CaCd2GeSi (I4mm), on the lattice of CaAg2GeSi by r2SCAN+D3(BJ)-ATM -> DOS within ~0.2 eV of EF 0.359 states/eV per atom